{"formula": "Hg2MnAlO5", "sg": "Ima2", "xc": "DFT (r2SCAN)", "magnetic moment [μ_B/atom]": 0.44}
{"formula": "Li2HfCoP2", "sg": "No. 115", "xc": "DFT-PBE", "volume [A^3/atom]": 16.3}
{"formula": "Mn2Ni", "sg": "I4/mmm", "xc": "PET-OMat-S (machine-learned potential)", "remark": "not the ground state", "stiffness matrix element C44 [GPa]": 88.80, "Voigt-Reuss-Hill Poisson ratio ν_VRH": 0.281, "isotropic aggregate VP [km s⁻¹]": 4.790, "polycrystalline transverse sound velocity [km s⁻¹]": 2.644, "elastic-constant Debye temperature TD [K]": 390.6}
{"formula": "NaLiMn2O4", "sg": "No. 10", "xc": "MACE-MPA-0 (machine-learned potential)", "B0 [GPa]": 104}
{"formula": "TaNiAl2", "sg": "I4/mmm", "case": "at 1.5 GPa", "xc": "DFT-PBEsol", "lattice parameter a [Å]": 3.840, "lattice constant c [Å]": 7.775, "ρ_calc [g/cm^3]": 8.505, "average distance from each atom to its closest neighbor [Å]": 2.715, "minimum first-shell distance around Ni [Å]": 2.715, "longest Ni bond length in the first coordination shell [Å]": 2.732}
{"formula": "HfTiN2", "sg": "P4/mmm", "xc": "DFT-PBEsol", "lattice parameter a [Å]": 3.096, "lattice constant c [Å]": 4.361, "ρ_calc [g/cm^3]": 10.11, "average distance from each atom to its closest neighbor [Å]": 2.181, "minimum first-shell distance around Ti [Å]": 2.181, "longest Ti bond length in the first coordination shell [Å]": 2.189}
{"formula": "Ag4Cu3In3", "sg": "No. 38", "xc": "DFT-PBEsol", "near-Fermi-level density of states (DOS, window half-width ≈ 0.2 eV) [states/eV per atom]": 0.277}
{"formula": "CdSn3O4", "sg": "Pmm2", "xc": "PBE+D3", "remark": "doubtful", "near-Fermi-level density of states (DOS, window half-width ≈ 0.2 eV) [states/eV per atom]": 0.097}